Simulation summary

At the r²SCAN+rVV10 level, cadmium tin diphosphide chalcopyrite shows a D_calc of 4.83 g/cm^3, a ΔE vs. competing phases of -31 meV per atom and an atomisation energy per atom of 3.13 eV/atom. As measured, it has a density of 4.853 g/cm³ (chalcopyrite, X-ray).

According to r²SCAN+rVV10, SnBi4Sb4Se in I4 has a D_calc of 8.02 g/cm^3, a ΔE vs. competing phases of 39 meV per atom, an atomisation energy per atom of 2.82 eV/atom and a total DOS at the Fermi energy of 0.05 per eV per atom.

At the r2SCAN level, NaCa2 in P-3m1 shows a D_calc of 1.35 g/cm^3, a ΔE vs. competing phases of 44 meV per atom, an atomisation energy per atom of 1.70 eV/atom and a total DOS at the Fermi energy of 0.71 per eV per atom.

At the r2SCAN level, indium sesquioxide (In2O3) in P42cm (no spin) shows a D_calc of 7.01 g/cm^3 and an atomisation energy per atom of 4.45 eV/atom. Experiment gives In2O3 (cubic, Ia-3) a density of 7.18 g/cm³ (298 K) and a cohesive energy of 4.4626 eV per atom (0 K).

At the r2SCAN level, YScTe2S2 in P1 shows a D_calc of 4.76 g/cm^3, a ΔE vs. competing phases of 108 meV per atom and an atomisation energy per atom of 4.72 eV/atom.

According to r²SCAN+rVV10, In3S4 in Fd-3m has a D_calc of 4.72 g/cm^3, an atomisation energy per atom of 3.57 eV/atom and a total DOS at the Fermi energy of 0.311 per eV per atom.

At the r2SCAN level, Ca2Nb2O7 in Pna21 shows a D_calc of 4.39 g/cm^3, a ΔE vs. competing phases of 40 meV per atom and an atomisation energy per atom of 6.52 eV/atom. Measurements on Ca2Nb2O7 (phase not stated) find a density of 4.496 g/cm³ (from XRD lattice parameters).

According to r2SCAN, MgGeTeO6 in P42nm has a D_calc of 5.75 g/cm^3, a ΔE vs. competing phases of 6 meV per atom and an atomisation energy per atom of 4.55 eV/atom.

At the r2SCAN level, TlLa2NbW2O12 in C2/c shows a D_calc of 6.95 g/cm^3, a ΔE vs. competing phases of 39 meV per atom and an atomisation energy per atom of 6.52 eV/atom.

According to r2SCAN, ZrAuTl in F-43m has a D_calc of 11.83 g/cm^3, a ΔE vs. competing phases of 42 meV per atom and an atomisation energy per atom of 4.09 eV/atom.

At the r2SCAN level, Ti2TaNb4 in R-3m shows a D_calc of 8.63 g/cm^3, a ΔE vs. competing phases of 28 meV per atom, an atomisation energy per atom of 6.10 eV/atom and a total DOS at the Fermi energy of 1.34 per eV per atom.

At the r²SCAN+rVV10 level, Rb3AsTe3 in C2/c shows a D_calc of 4.23 g/cm^3, a ΔE vs. competing phases of 10 meV per atom and an atomisation energy per atom of 2.75 eV/atom.

According to r2SCAN, Pd3PtZn4 in I4/mmm has a D_calc of 11.52 g/cm^3, a ΔE vs. competing phases of -1 meV per atom, an atomisation energy per atom of 3.60 eV/atom and a total DOS at the Fermi energy of 0.21 per eV per atom.

According to r²SCAN+rVV10, TlGa5Te8 in P2 has a D_calc of 5.69 g/cm^3 and an atomisation energy per atom of 3.02 eV/atom.

According to r²SCAN+rVV10, CuSi2N3 in Cmc21 has a D_calc of 4.56 g/cm^3, a ΔE vs. competing phases of 126 meV per atom and an atomisation energy per atom of 5.61 eV/atom.

According to r2SCAN, La2B8O15 in P2/c has a D_calc of 4.62 g/cm^3, a ΔE vs. competing phases of 10 meV per atom and an atomisation energy per atom of 6.90 eV/atom.

According to r2SCAN, Sc3Ti5N8 in R-3m has a D_calc of 5.01 g/cm^3, a ΔE vs. competing phases of 8 meV per atom, an atomisation energy per atom of 6.64 eV/atom and a total DOS at the Fermi energy of 0.36 per eV per atom.

At the r2SCAN level, lead niobate (PbNb2O6) in P-31c shows a D_calc of 6.20 g/cm^3, a ΔE vs. competing phases of 21 meV per atom and an atomisation energy per atom of 6.20 eV/atom. In the lab, PbNb2O6 (phase not stated) shows a density of 6.6 g/cm³ (298 K).

At the PBEsol level, VNi2Ga2 in P-3m1 shows a D_calc of 7.62 g/cm^3, a ΔE vs. competing phases of 172 meV per atom and a total DOS at the Fermi energy of 0.87 per eV per atom.

At the r²SCAN+D4 level, tungsten(IV) oxide (WO2) in P63/mmc shows a D_calc of 10.37 g/cm^3 and a ΔE vs. competing phases of 53 meV per atom. As measured, WO2 (monoclinic, P21/c) has a density of 10.82 g/cm³ (X-ray density).

According to r²SCAN+rVV10, Sr5CaSn2Se4S4 in Cm has a D_calc of 4.33 g/cm^3, a ΔE vs. competing phases of 25 meV per atom and an atomisation energy per atom of 4.56 eV/atom.

At the r2SCAN level, YGaSi in Cmcm shows a D_calc of 5.27 g/cm^3, a ΔE vs. competing phases of 130 meV per atom, an atomisation energy per atom of 4.48 eV/atom and a total DOS at the Fermi energy of 0.30 per eV per atom.

At the r2SCAN level, ReRuB4 in P-6m2 shows a D_calc of 10.22 g/cm^3, a ΔE vs. competing phases of -7 meV per atom, an atomisation energy per atom of 6.83 eV/atom and a total DOS at the Fermi energy of 0.18 per eV per atom.

According to r²SCAN+rVV10, Y2ZnGaGeAsO2 in R3m has a D_calc of 5.85 g/cm^3, a ΔE vs. competing phases of 65 meV per atom and an atomisation energy per atom of 5.19 eV/atom.